Computed values

Ni5Ta (space group C2/m) by r2SCAN+rVV10 -> electronic density of states near the Fermi level (within about 0.2 eV) 0.773 states/eV per atom
AlCu2 (space group P-3m1) by hybrid DFT (HSE06) -> electronic density of states near the Fermi level (within about 0.2 eV) 0.182 states/eV per atom
Mo2Ti, (110) surface slab, ~11 Å thick, outermost Ti replaced by Nb by optB88-vdW (remark: doubtful) -> electronic density of states near the Fermi level (within about 0.2 eV) 0.823 states/eV per atom
AuCa2Pt (110) surface (space group P4/mmm), 9.9 Å slab by DFT (r2SCAN) (remark: doubtful) -> electronic density of states near the Fermi level (within about 0.2 eV) 0.459 states/eV per atom